Computed values

the loellingite FeAs2(001)/γ-Ca2GeO4(010) heterointerface, fit 2 was studied in r2SCAN+rVV10 with HSE06 band edges, where its barrier height for holes going from the film to the substrate equals 2.92 eV and its barrier height for electrons going from the substrate to the film equals -1.21 eV.
the cubic KBr(100)/hexagonal WSe2(0001) heterointerface was studied in r2SCAN+rVV10 with HSE06 band edges, where its barrier height for holes going from the film to the substrate equals -1.63 eV and its barrier height for electrons going from the substrate to the film equals 2.47 eV.
Within r2SCAN+rVV10 with HSE06 band edges, the cubic AlAs(110)/cubic Rb2Se(110) heterointerface, fit 3 is found to have a barrier height for holes going from the film to the substrate of 0.873 eV and a barrier height for electrons going from the substrate to the film of 0.222 eV.
the monoclinic PbTi3O7(100)/TiO2(101) (I4_1/amd) heterointerface was studied in r2SCAN+rVV10 with HSE06 band edges, where its barrier height for holes going from the film to the substrate equals 1.69 eV and its barrier height for electrons going from the substrate to the film equals 1.39 eV.
P63mc ZnO(11-20) on P2/c GdTaO4(001) was studied in r2SCAN+rVV10 with HSE06 band edges (remark: 4f levels left out), where its barrier height for holes going from the film to the substrate equals 0.404 eV and its barrier height for electrons going from the substrate to the film equals -2.68 eV.
Within r2SCAN+rVV10 with HSE06 band edges, the tetragonal MgH2(101)/γ-Ca2GeO4(100) heterointerface is found to have a barrier height for holes going from the film to the substrate of 1.11 eV and a barrier height for electrons going from the substrate to the film of 0.536 eV.
the cubic CaS(100)/orthorhombic SiSe2(110) heterointerface was studied in r2SCAN+rVV10 with HSE06 band edges, where its barrier height for holes going from the film to the substrate equals 0.744 eV and its barrier height for electrons going from the substrate to the film equals 1.48 eV.
the cubic GaAs(110)/orthorhombic LaRhO3(001) heterointerface was studied in r2SCAN+rVV10 with HSE06 band edges, where its barrier height for holes going from the film to the substrate equals 1.03 eV and its barrier height for electrons going from the substrate to the film equals 0.185 eV.
Within r2SCAN+rVV10 with HSE06 band edges, the tetragonal MgF2(110)/orthorhombic BaCeO3(010) heterointerface is found to have a barrier height for holes going from the film to the substrate of -3.54 eV and a barrier height for electrons going from the substrate to the film of 2.19 eV.
Within r2SCAN+rVV10 with HSE06 band edges, P42/nmc ZrO2(101) on Fddd InOF(011) is found to have a barrier height for holes going from the film to the substrate of 0.390 eV and a barrier height for electrons going from the substrate to the film of 2.94 eV.
Within r2SCAN+rVV10 with HSE06 band edges, the SiO2(001) (P4_12_12)/tetragonal Ba2OTe(001) heterointerface is found to have a barrier height for holes going from the film to the substrate of -3.59 eV and a barrier height for electrons going from the substrate to the film of 1.55 eV.
the cubic LiCl(100)/tetragonal CuAlS2(101) heterointerface, fit 2 was studied in r2SCAN+rVV10 with HSE06 band edges, where its barrier height for holes going from the film to the substrate equals -2.45 eV and its barrier height for electrons going from the substrate to the film equals 2.31 eV.
the orthorhombic SnS(100)/rhombohedral RbLuS2(10-14) heterointerface was studied in r2SCAN+rVV10 with HSE06 band edges, where its barrier height for holes going from the film to the substrate equals 1.06 eV and its barrier height for electrons going from the substrate to the film equals -0.946 eV.
Within r2SCAN+rVV10 with HSE06 band edges, the hexagonal BN(0001)/rhombohedral Sb2Te3(0001) heterointerface is found to have a barrier height for holes going from the film to the substrate of -1.91 eV and a barrier height for electrons going from the substrate to the film of 3.39 eV.
R-3c AlF3(10-14) on Pm-3m ScF3(110) was studied in r2SCAN+rVV10 with HSE06 band edges, where its barrier height for holes going from the film to the substrate equals -0.558 eV and its barrier height for electrons going from the substrate to the film equals 1.40 eV.
Within r2SCAN+rVV10 with HSE06 band edges, the hexagonal PbI2(0001) [4H polytype]/trigonal Pd3P2S8(0001) heterointerface is found to have a barrier height for holes going from the film to the substrate of 0.568 eV and a barrier height for electrons going from the substrate to the film of 0.243 eV.
Within r2SCAN+rVV10 with HSE06 band edges, the cubic ZnTe(110)/trigonal Te(10-10) heterointerface is found to have a barrier height for holes going from the film to the substrate of -0.169 eV and a barrier height for electrons going from the substrate to the film of 1.45 eV.
Within r2SCAN+rVV10 with HSE06 band edges, 4H SiC(0001)A on Pmc21 AlGaN2(010) [wurtzite (10-10)], fit 4 is found to have a barrier height for holes going from the film to the substrate of 1.47 eV and a barrier height for electrons going from the substrate to the film of 0.219 eV.
the cubic AlAs(110)/cubic GaAs(110) heterointerface was studied in r2SCAN+rVV10 with HSE06 band edges, where its barrier height for holes going from the film to the substrate equals -0.644 eV and its barrier height for electrons going from the substrate to the film equals 0.0298 eV. Experiment gives the interface of GaAs with AlAs a valence band offset of 0.44 eV (in size, photoemission) and a conduction band offset of 0.29 eV (AlAs's edge is the higher, 300 K).
Within r2SCAN+rVV10 with HSE06 band edges, F-43m ZnSe(100) on Fm-3m BaO(100) is found to have a barrier height for holes going from the film to the substrate of 0.890 eV and a barrier height for electrons going from the substrate to the film of 0.00461 eV.
Within r2SCAN+rVV10 with HSE06 band edges, the cubic GaSb(110)/orthorhombic CsO(013) heterointerface, fit 3 is found to have a barrier height for holes going from the film to the substrate of 0.185 eV and a barrier height for electrons going from the substrate to the film of -2.43 eV.
the matlockite-type BaHCl(001)/cubic KCl(100) heterointerface was studied in r2SCAN+rVV10 with HSE06 band edges, where its barrier height for holes going from the film to the substrate equals 2.36 eV and its barrier height for electrons going from the substrate to the film equals 0.200 eV.
the cubic ZnS(100)/rosiaite-type PbSb2O6(10-12) heterointerface was studied in r2SCAN+rVV10 with HSE06 band edges, where its barrier height for holes going from the film to the substrate equals 0.773 eV and its barrier height for electrons going from the substrate to the film equals 0.962 eV.
the cubic PbTiO3(100)/cubic SnF3(100) heterointerface was studied in r2SCAN+rVV10 with HSE06 band edges, where its barrier height for holes going from the film to the substrate equals -0.0481 eV and its barrier height for electrons going from the substrate to the film equals -1.31 eV.